Computed values

Formula  Case  Theory  Remark  Result
(Ca, Hf) co-doped layered hexagonal GaN with 16.7% Ca and 16.7% Hf on the cation sites, layers held flat  stress-free, one quasi-random Ga32Ca8Hf8N48 cell  PBEsol  not checked against measurements  energy above the wurtzite phase 217.1 meV per formula unit
a-In–Ga–Zn–O with cation ratio In:Ga:Zn = 1:3:6  O atom (bonded to 1 In, 1 Ga and 1 Zn at 1.86 to 2.12 Å), defect-free, quenched sample 1  r2SCAN  such values missed their lab check; a learned potential made the glass  ¹⁷O QCC (C_Q) 5.11 MHz; EFG asymmetry parameter η 0.42